{"formula": "MgSnF₆", "sg": "R3̄, No. 148", "case": "substitutional bismuth impurity at the tin site (Bi_Sn), 1 in 4", "xc": "LAK", "remark": "doubtful: differences from other cells or methods may come from unequal k-meshes, smearings or other settings", "maximum atom-resolved spin moment [μ_B]": 0.212}
{"formula": "TiVCoAl", "sg": "F4̄3m, No. 216", "case": "(110) face, 4.2 Å film", "xc": "r2SCAN", "maximum atom-resolved spin moment [μ_B]": 2.476}
{"formula": "Cu₂Ti₃O₈", "sg": "C2/m, No. 12", "xc": "r2SCAN", "remark": "not the ground state", "maximum atom-resolved spin moment [μ_B]": 0.682}
{"formula": "Ba₂CuP₂O₈", "sg": "C2/m, No. 12", "case": "(001) face, 19.8 Å film", "xc": "HSE06", "remark": "not the ground state", "maximum atom-resolved spin moment [μ_B]": 0.771}
{"formula": "RbCrI₃", "sg": "C2/m, No. 12", "case": "(100) face, 20.4 Å film", "xc": "HSE12", "maximum atom-resolved spin moment [μ_B]": 3.861}
{"formula": "Fr₂PdBr₆", "sg": "Fm3̄m, No. 225", "case": "substitutional cobalt impurity at the palladium site (Co_Pd), 1 in 4", "xc": "PBEsol", "remark": "doubtful", "maximum atom-resolved spin moment [μ_B]": 0.753}
{"formula": "H6AsNO4", "sg": "I-42d", "case": "W substituting for As, 1 in 4", "xc": "r²SCAN+D3(BJ)", "remark": "doubtful: the cell's symmetry or starting geometry may have kept it from a lower structure", "maximum atom-resolved spin moment [μ_B]": 0.129}
{"formula": "BaTa2As2O11", "sg": "R-3m", "case": "Ge substituting for As, 12.5% Ge", "xc": "r²SCAN+D3(BJ)", "remark": "doubtful: the cell's symmetry or starting geometry may have kept it from a lower structure", "maximum atom-resolved spin moment [μ_B]": 0.478}
{"formula": "Ba₂HoTaO₆", "sg": "Fm3̄m, No. 225", "case": "(110) face, 5.9 Å film", "xc": "HSE06", "maximum atom-resolved spin moment [μ_B]": 3.912}
{"formula": "CrWN₂", "sg": "R3m, No. 160", "case": "(112̄0) face, 4.3 Å film", "xc": "r2SCAN", "remark": "not the ground state; doubtful", "maximum atom-resolved spin moment [μ_B]": 2.973}
{"formula": "Zn₂Cr₃AlSe₈", "sg": "R3̄m, No. 166", "xc": "AK13", "maximum atom-resolved spin moment [μ_B]": 3.249}
{"formula": "KGdTe₄", "sg": "P4/nbm, No. 125", "xc": "HSE12s", "maximum atom-resolved spin moment [μ_B]": 7.120}
{"formula": "Y2MnS4", "sg": "Fd-3m", "xc": "HSE06", "maximum atom-resolved spin moment [μ_B]": 4.465}
{"formula": "orthorhombic LaInO₃", "sg": "Pnma, No. 62", "case": "substitutional rhenium impurity at the indium site (Re_In), 1 in 8", "xc": "r2SCAN", "remark": "doubtful: differences from other cells or methods may come from unequal k-meshes, smearings or other settings", "maximum atom-resolved spin moment [μ_B]": 1.195}
{"formula": "SrNiF₄", "case": "(010) slab, about 7 Å thick (on the ordered crystal's own axes)", "xc": "r2SCAN", "remark": "not the ground state", "maximum atom-resolved spin moment [μ_B]": 1.762}
{"formula": "KGdPdO₃", "sg": "C2/m, No. 12", "case": "(100) face, 12.5 Å film", "xc": "PBEsol", "maximum atom-resolved spin moment [μ_B]": 6.835}